r2SCAN run on InGaZnO4 quenched into the amorphous state at 270 K ps⁻¹, In atom (neighbours O at 2.07, 2.13, 2.19, 2.20, 2.20 and 2.45 Å; nearest metal Zn at 2.93 Å; 4.3 Å from the defect) at interstitial H (charge 0; as H on metal; nearest metals Zn at 1.8 Å, Zn at 2.0 Å, In at 2.3 Å, Ga at 2.7 Å and Ga at 3.1 Å) (remark: a learned potential made the glass; this method's Ga and In couplings were 30 to 70% too small in two measured radicals; the isotropic part lacks core polarization; this form is never the stable one in HSE06) finished: Fermi contact term for ¹¹⁵In = -57.7 MHz, smallest-magnitude principal value of the ¹¹⁵In hyperfine tensor = -52.8 MHz, middle eigenvalue of the In-115 hyperfine matrix (ordered by magnitude) = -59.6 MHz, largest-magnitude principal value of the ¹¹⁵In hyperfine tensor = -60.6 MHz